Compound	Case	Functional	Remark	Result
gaseous SeF5	name: selenium pentafluoride	B2GP-PLYP-D3(BJ)//ωB97X-D3(BJ)	-	adiabatic electron affinity Eea 5.24 eV
gaseous CH2CHCCH2	-	ωB97M-V//ωB97X-D3(BJ)	not checked against measurements	adiabatic electron affinity Eea 0.69 eV
gaseous TaBr	name: tantalum monobromide	PBE0-D3(BJ)//ωB97X-D3(BJ)	not checked against measurements; a ground state's spin is unsure	adiabatic electron affinity Eea 1.37 eV
gaseous GeF3(NCMe)	name: (acetonitrile)trifluorogermanium	ωB97M-V//ωB97X-D3(BJ)	not checked against measurements	adiabatic electron affinity (AEA) with the anion as a loose complex of fragments 4.12 eV
gaseous AlF3(NHMe2)	name: (dimethylamine)trifluoroaluminium	ωB97M-V//ωB97X-D3(BJ)	not checked against measurements; the ion is at best metastable; a dipole-bound anion wouldn't show in this basis	adiabatic electron affinity (AEA) with the anion as a loose complex of fragments -0.76 eV
gaseous SF4Cl	name: chlorotetrafluorosulfur	PBE0-D3(BJ)//ωB97X-D3(BJ)	this method's mean absolute error is over its lab check's limit	adiabatic electron affinity Eea 4.17 eV
gaseous IrMe2	name: dimethyliridium	B2GP-PLYP-D3(BJ)//ωB97X-D3(BJ)	not checked against measurements; a ground state's spin is unsure	adiabatic electron affinity Eea 1.13 eV; vertical photodetachment energy of the anion 1.09 eV
gaseous GaCl(NMe3)	name: chloro(trimethylamine)gallium	CCSD(T)//ωB97X-D3(BJ)	not checked against measurements; more diffuse functions might bind the anion more; the ion is at best metastable; a dipole-bound anion wouldn't show in this basis	adiabatic electron affinity Eea -0.11 eV
gaseous ScCl2(OMe2)	name: dichloro(dimethyl ether)scandium	ωB97M-V//ωB97X-D3(BJ)	not checked against measurements; a ground state's spin is unsure; spin-contaminated	adiabatic electron affinity Eea 0.12 eV
gaseous C6H3F2 (SMILES Fc1c[c]cc(F)c1)	-	ωB97M-V//ωB97X-D3(BJ)	not checked against measurements	adiabatic electron affinity Eea 1.69 eV
gaseous AlMeF2	name: difluoro(methyl)aluminium	ωB97M-V//ωB97X-D3(BJ)	not checked against measurements	adiabatic electron affinity Eea 0.28 eV; vertical photodetachment energy of the anion 1.21 eV
gaseous TiF2Cl	name: chlorodifluorotitanium	B2GP-PLYP-D3(BJ)//ωB97X-D3(BJ)	not checked against measurements; a ground state's spin is unsure	adiabatic electron affinity Eea 1.38 eV; vertical photodetachment energy of the anion 1.85 eV
gaseous nPrSH	name: 1-propanethiol	r²SCAN-D4//ωB97X-D3(BJ)	not checked against measurements; the ion is at best metastable	adiabatic electron affinity (AEA) with the anion as a loose complex of fragments -0.43 eV; negative-ion vertical detachment energy (ion made up of loosely held fragments) 2.29 eV
gaseous Si(iBu)F2	name: difluoro(isobutyl)silicon	B2GP-PLYP-D3(BJ)//ωB97X-D3(BJ)	-	adiabatic electron affinity Eea 1.59 eV
gaseous GeH3(OH)	name: hydroxygermane	r²SCAN-D4//ωB97X-D3(BJ)	not checked against measurements; the ion is at best metastable	adiabatic electron affinity Eea -0.53 eV; vertical photodetachment energy of the anion 0.81 eV
gaseous VCl2(NMe2)	name: dichloro(dimethylamido)vanadium	ωB97M-V//ωB97X-D3(BJ)	not checked against measurements	adiabatic electron affinity Eea 2.00 eV